First-principles data

With r2SCAN meta-GGA, we obtain for monoclinic RhZn$_{2}$Ge$_{2}$ in C2/m, no. 12 an interband imaginary permittivity ε″ at 3 eV of 19 and an interband imaginary permittivity ε″ at 5 eV of 9.4. Calculations on Sr2Pt5Zn5 in Pmmm with r2SCAN meta-GGA yield an interband imaginary permittivity ε″ at 3 eV of 7.3 and an interband imaginary permittivity ε″ at 5 eV of 4.4. Calculations on NbMn4P2 in P42/mnm with r2SCAN meta-GGA yield an interband imaginary permittivity ε″ at 3 eV of 17 and an interband imaginary permittivity ε″ at 5 eV of 9.1. With r2SCAN meta-GGA, we obtain for orthorhombic HfCrFe in Imma, no. 74 an interband imaginary permittivity ε″ at 3 eV of 18 and an interband imaginary permittivity ε″ at 5 eV of 8.7. Calculations on ZnAl6 in Cmcm with r2SCAN meta-GGA yield an interband imaginary permittivity ε″ at 0.5 eV of 318, an interband imaginary permittivity ε″ at 0.75 eV of 193, an interband imaginary permittivity ε″ at 1 eV of 116, an interband imaginary permittivity ε″ at 1.25 eV of 69, an interband imaginary permittivity ε″ at 1.5 eV of 48 and an interband imaginary permittivity ε″ at 2 eV of 21. Calculations on hexagonal BaPd$_{6}$Ga$_{4}$ in P-6m2, no. 187 with r2SCAN meta-GGA yield an interband imaginary permittivity ε″ at 0.5 eV of 55, an interband imaginary permittivity ε″ at 0.75 eV of 50, an interband imaginary permittivity ε″ at 1 eV of 39, an interband imaginary permittivity ε″ at 1.25 eV of 39, an interband imaginary permittivity ε″ at 1.5 eV of 24 and an interband imaginary permittivity ε″ at 2 eV of 16. With r2SCAN meta-GGA, we obtain for tetragonal RhCu in P4/nmm, no. 129 an interband imaginary permittivity ε″ at 3 eV of 14 and an interband imaginary permittivity ε″ at 5 eV of 5.0. With r2SCAN meta-GGA, we obtain for monoclinic PtCu$_{3}$Zn in C2/m, no. 12 an interband imaginary permittivity ε″ at 0.5 eV of 85, an interband imaginary permittivity ε″ at 0.75 eV of 48, an interband imaginary permittivity ε″ at 1 eV of 23, an interband imaginary permittivity ε″ at 1.25 eV of 13, an interband imaginary permittivity ε″ at 1.5 eV of 12 and an interband imaginary permittivity ε″ at 2 eV of 12.